Calculations on MoBrCl2 (R-3c) with r2SCAN+U+rVV10 yield a ρ_calc of 3.83 g cm⁻³ and a formation energy ΔE_cp relative to the most competing phases of 57 meV/atom.
Calculations on As1 Fe1 Rb1 (P4/nmm, no. 129) with r2SCAN yield a ρ_calc of 3.63 g cm⁻³, a cohesive energy (E_coh) of 3.10 eV atom⁻¹ and a DOS at E_F of 0.679 per eV per atom.